{"formula": "CuGaO2–CuAlO2 alloy (5% CuAlO2) doped with Mg to 10^19.6 cm⁻³, grown at 650 °C, anion share 0.5, copper share 1 and a hydrogen partial pressure of 10^0 bar, with a post-growth anneal at 500 °C", "xc": "Our DFT code (r2SCAN)", "remark": "hydrogen from H2 or its compound with the anion, whichever gives it the lower chemical potential; in holes, at the solubility limit", "log10 of the doping limit per cm³": 21.36}
{"formula": "GaSb, doped with 10^19.35 cm⁻³ Zn, grown at 625 °C with anion share 0.5 and 10^−2 bar of hydrogen, annealed at 450 °C", "xc": "VASP (PBEsol)", "remark": "in holes, at the solubility limit", "log10 of the doping limit per cm³": 20.64}
{"formula": "WSe2, doped with 10^20 cm⁻³ Nb, grown at 1100 °C with anion share 0.9", "xc": "Our DFT code (r2SCAN)", "remark": "in holes, at the solubility limit", "log10 of the doping limit per cm³": 20.80}
{"formula": "SnSe, doped with 10^18.92 cm⁻³ Na, grown at 350 °C with anion share 0.9", "xc": "VASP (PBEsol with hybrid band edges)", "remark": "in holes, at the solubility limit", "log10 of the doping limit per cm³": 19.55}
{"formula": "AlAs-based mixed crystal with 20% InAs and dopant densities of 10^19 cadmium and 10^18.7 tellurium atoms per cm³, grown with anion share 0.85 at 900 °C", "xc": "VASP (PBEsol with hybrid band edges)", "remark": "in holes, at the solubility limit", "log10 of the doping limit per cm³": 18.04}
{"formula": "GaAs with 10^16.72 zinc dopant atoms per cubic centimetre, synthesized at 850 °C with the anion share set to 0.48", "xc": "VASP (PBEsol with hybrid band edges)", "remark": "in holes, at the solubility limit", "log10 of the doping limit per cm³": 19.93}
{"formula": "4H polytype of SiC containing 10^18.45 Ga dopant atoms/cm³ after growth at 1400 °C with anion share 1", "xc": "VASP (PBEsol with hybrid band edges)", "remark": "in holes, at the solubility limit", "log10 of the doping limit per cm³": 14.92}
{"formula": "4H polytype of SiC containing 10^20.7 Al dopant atoms/cm³ after growth at 2200 °C with anion share 1", "xc": "Our DFT code (r2SCAN)", "remark": "in holes, at the solubility limit", "log10 of the doping limit per cm³": 20.65}
{"formula": "zinc-doped GaSe with a dopant concentration of 10^19 cm⁻³, grown at 900 °C with anion share 1 and a hydrogen partial pressure of 10^0 bar", "xc": "VASP (PBEsol with hybrid band edges)", "remark": "in holes, at the solubility limit", "log10 of the doping limit per cm³": 15.69}
{"formula": "WS2, doped with 10^20.7 cm⁻³ Nb, grown at 1100 °C with anion share 0.9", "xc": "VASP (PBEsol with hybrid band edges)", "remark": "in holes, at the solubility limit", "log10 of the doping limit per cm³": 20.57}
{"formula": "MoS2 with 10^19.8 niobium dopant atoms per cubic centimetre, synthesized at 1100 °C with the anion share set to 0.95", "xc": "Our DFT code (r2SCAN)", "remark": "in holes, at the solubility limit", "log10 of the doping limit per cm³": 20.81}
{"formula": "ZnTe (Li doping 10^18.85/cm³, S doping 10^20.7/cm³, growth temp. 1000°C, anion share 1)", "xc": "HSE (33% exact exchange) defect energies in mass action", "remark": "in holes, at the solubility limit", "log10 of the doping limit per cm³": 19.84}
{"formula": "15% WS2-alloyed MoS2:P (N_P = 10^17.85 cm⁻³, T_growth = 650 °C, anion share = 0.62)", "xc": "VASP (PBEsol with hybrid band edges)", "remark": "in holes, at the solubility limit", "log10 of the doping limit per cm³": 15.85}
{"formula": "48% ZnTe-alloyed MgTe:Li (N_Li = 10^18 cm⁻³, T_growth = 500 °C, anion share = 1)", "xc": "VASP (PBEsol with hybrid band edges)", "remark": "in holes, at the solubility limit", "log10 of the doping limit per cm³": 14.14}
{"formula": "50% SnSe-alloyed SnS:Na (N_Na = 10^19.5 cm⁻³, T_growth = 700 °C, anion share = 0.85)", "xc": "VASP (PBEsol with hybrid band edges)", "remark": "in holes, at the solubility limit", "log10 of the doping limit per cm³": 20.45}
{"formula": "solid solution of 25 mol% MoS2 in WS2, Nb-doped at a level of 10^20.62 cm⁻³, grown under hydrogen (10^−4 bar, 800 °C, anion share 1) and thermally annealed at 675 °C", "xc": "Our DFT code (r2SCAN)", "remark": "hydrogen from H2 or its compound with the anion, whichever gives it the lower chemical potential; in holes, at the solubility limit", "log10 of the doping limit per cm³": 20.46}